{"compound": "alpha-Al2O3", "space_group": "R-3c", "system": "vacancy of Al, net spin 1 μB at charge -2 and 0 μB at charge -3", "method": "HISS", "remark": "such values missed their lab check", "emission width at 0 K (electron capture at charge -2) [eV]": 0.84}
{"compound": "the reaction Ni(dmap)* → Ni(CH3N(CH3)CHCH(CH3)O)* + H* on Si-terminated NiSi2(111)", "system": "dmap: 1-dimethylamino-2-propoxide", "method": "RPBE//rev-vdW-DF2", "remark": "this method puts whole depositions too far uphill", "reaction energy (each species adsorbed separately) [eV]": 0.54}
{"compound": "Cl-covered Si(001)-2×1 with rebonded SB steps", "system": "reaction SiH2(g) + Cl* → SiH2Cl* (insertion in a surface bond) at a surface Si atom that is rebonded to a step, 4.73 nm² cell", "method": "transition-state theory on RPBE//r2SCAN+rVV10", "remark": "not checked against measurements; a higher saddle may lie on the way", "log10 of the rate constant of crossing the barrier in s⁻¹ (from the adsorbed state, 400 °C)": 5.3, "log10 of the rate constant of crossing the barrier in s⁻¹ (from the adsorbed state, 600 °C)": 7.1, "log10 of the rate constant of crossing the barrier in s⁻¹ (from the adsorbed state, 800 °C)": 8.3, "log10 of the rate constant of crossing the barrier in s⁻¹ (from the adsorbed state, 1000 °C)": 9.1}
{"compound": "TaC", "space_group": "Fm-3m", "system": "interstitial F, most stable site, F takes a site of C and pushes that atom out, F next to 6 Ta and 4 C, host C displaced off the lattice sites", "method": "DFT (r2SCAN)", "remark": "rough, from a coarse k-mesh", "relaxation volume [Å³]": 12.7}
{"compound": "a-SiO2 with a surface OH coverage of 4.1 per nm²", "system": "tricarbonyl(trimethylenemethane)ruthenium adsorbed on a full inhibitor layer of methanesulfonic acid (bound by MeSO3H + OH* → CH3SO3* + H2O; 3.4 per nm²), less one molecule per cell,, 1.45 nm² cell, gas at 10 Pa", "method": "transition-state theory on r2SCAN+rVV10", "remark": "not checked against measurements; one patch of a glass that a learned potential made; the slab has a lower form; with estimated vibrations", "log10 of the equilibrium fractional coverage by the intact molecule, ignoring reactions (250 °C)": -6.4}
{"compound": "bare Mo(110)", "system": "ordered monolayer of the phosphonic acid C8H19O3P (R-PO(OH)2 → RPO3H* + ½ H2, R = octyl), 4.09 molecules per nm², 2 per cell", "method": "r2SCAN+rVV10 on rev-vdW-DF2 geometries", "remark": "not checked against measurements", "reaction energy per molecule (from the uncoated surface and the gas, negative if favourable) [eV]": -3.57, "work function of the uncoated surface [eV]": 4.77}
{"compound": "Ru(0001) with 1 ML of H in fcc sites", "system": "F atom (in CHF; bonded to C) of reacted CF (turned into CHF (with H from the slab, on Ru)), coverage 0.99 per nm²", "method": "r2SCAN ΔSCF on r2SCAN+rVV10 geometries", "remark": "not checked against measurements; other products may be lower", "core-level F 1s binding-energy shift (relative to F bonded to H in gaseous HF, after adding the adsorbate-free surface's work function) [eV]": -4.33, "initial-state part of the F 1s shift (relative to F bonded to H in gaseous HF, after adding the adsorbate-free surface's work function) [eV]": 0.76, "final-state (screening) part of the F 1s shift (relative to F bonded to H in gaseous HF, after adding the adsorbate-free surface's work function) [eV]": -5.09}
{"compound": "RuAl", "space_group": "Pm-3m", "system": "C migration by the interstitial mechanism, under 1 bar each of CH4 and H2, as if the solution stayed dilute and no compound formed", "method": "PBEsol + harmonic transition-state theory on rescaled r2SCAN geometries and vibrations", "remark": "not checked against measurements", "log10 of the permeability in atoms/(m s) (100 °C)": -23.9, "log10 of the permeability in atoms/(m s) (400 °C)": -0.8, "log10 of the permeability in atoms/(m s) (800 °C)": 10.2}
{"compound": "rhodium thermal ALD on the Rh(111) surface by alternating Rh(CH2CHCH2)(CO)2 and H2O2 pulses", "system": "doses: 10 Pa for 2 s then 100 Pa for 10 s, with 5 s purges", "method": "a mean-field microkinetic model on r2SCAN+rVV10//rev-vdW-DF2 (worse than guessing on published processes)", "remark": "this model missed its lab check; depends on steps whose barriers are unknown; the model has no sink for the precursor's carbon, so any that stays limits growth; no sign that the precursor is stable; the slab's lower magnetic state isn't used", "highest temperature of the ALD window (scanned from 50 to 400 °C) [°C]": 250}
{"compound": "isolated neutral Sr–Sb diatomic system", "system": "lowest electronic state found, relative to the separate atoms", "method": "scalar-relativistic Hartree-Fock", "remark": "not checked against measurements", "interaction energy (1.3 Å apart) [eV]": 82.05, "interaction energy (1.4 Å apart) [eV]": 57.75, "interaction energy (1.5 Å apart) [eV]": 40.84, "interaction energy (1.6 Å apart) [eV]": 29.09, "interaction energy (1.8 Å apart) [eV]": 15.22, "interaction energy (2 Å apart) [eV]": 8.294}
{"compound": "otherwise H-covered 3C-SiC(001)-2×1", "system": "gain peak (mostly the C-H stretch of CH bonded to C and Si) in the infrared difference spectrum (after less before, reacting groups only, field normal to the surface, 20 cm-1 line width) of the step C2H2(g) → C2H2* (at the two atoms of one dimer (bare Si and bare Si)), 1.5 nm² cell", "method": "r2SCAN+rVV10", "remark": "not checked against measurements; the product may have lower forms", "infrared intensity gained (per cell, as that of one line of the same height) [km/mol]": 21}
{"compound": "amorphous InGaZnO4 of low density (5.53 g/cm³)", "system": "H atom (of a hydroxyl; nearest O at 0.974 and 2.00 Å; its O has Zn at 1.96 Å (which has 5 O), Zn at 2.11 Å (5 O), In at 2.26 Å (5 O)) at interstitial H (charge +1; as a hydroxyl; nearest metals Zn at 2.3 Å, Zn at 2.4 Å, In at 2.5 Å, Ga at 2.7 Å and Ga at 3.4 Å)", "method": "HSE06 on r2SCAN geometries", "remark": "such values missed their lab check, which had only other elements; a learned potential made the glass", "quadrupole coupling C_Q of ²H [MHz]": 0.274, "field-gradient asymmetry η": 0.03}
{"compound": "(10-14) MgCl2", "system": "reaction MgH* + Cl* → Mg vacancy + MgHCl(g) at a top Mg atom (originally bonded to 5 Cl), 1.56 nm² cell", "method": "r2SCAN+rVV10", "remark": "not checked against measurements", "desorption energy of the etch product [eV]": 2.98}
{"compound": "In-Ga-Zn oxide (amorphous, 4:1:1 metal atomic ratio)", "system": "In atom (bonded to 6 O at 2.16 to 2.32 Å), defect-free, quenched sample 4", "method": "HSE06 on r2SCAN geometries", "remark": "such values missed their lab check, which had only other elements; a learned potential made the glass", "quadrupole coupling C_Q of ¹¹⁵In [MHz]": -181}
{"compound": "Σ3 (44-5)/(-2-27)[1-10] ATGB in CsCl-type RhAl", "method": "LAK + Landauer transport", "remark": "the same calculation in r2SCAN missed its lab check on pure metals' clean boundaries; may not be converged", "specific resistance [fΩ m²]": 4.50, "mean electron reflection probability (incident from the (44-5) grain) [%]": 64.3, "mean electron reflection probability (incident from the (-2-27) grain) [%]": 66.4, "Landauer conductance per area [×10¹⁵ S/m²]": 0.1452}
{"compound": "reaction MgF(OH)(g) + e⁻ → MgF⁻(g) + OH(g)", "method": "ωB97M-V//ωB97X-D3(BJ)", "remark": "not checked against measurements", "thermochemical threshold energy at 0 K [eV]": 3.24}